Crystal	Symmetry	Case	Functional	Remark	Result
β-KrF2	-	at 1.5 GPa	BEEF-vdW	-	lowest optical phonon at the zone centre (negative if imaginary) 36.84 cm⁻¹
Cs2TiBr4Cl2	I4/mmm, #139	-	DFT-HSE06	-	calculated band gap 2.61 eV
HfRhPdCu	Pmmm, #47	-	DFT-r2SCAN	-	density of states within about 0.2 eV of the Fermi level 0.214 states/eV per atom; mean Fermi velocity 3.574 10⁵ m/s; Drude plasma energy (mean over directions) 2.731 eV; resistivity times mean free path, ρλ (mean over directions) 39.92 10⁻¹⁶ Ω m²
ordered BaSn0.5Ge0.5	Amm2, #38	+2.25% biaxial strain in the (001) plane	DFT-PBEsol	without LO-TO splitting	highest zone-center phonon 159 cm-1